Crystal; Symmetry; Case; Functional; Remark; Volume [A^3/atom]
Si5Ge3Sn2; R3m; -0.75% biaxial strain in the (0001) plane; MACE-MPA-0 (machine-learned potential); -; 24
TaAlMn2O6; Fm-3m; -; GGA-PBEsol; not the ground state; 11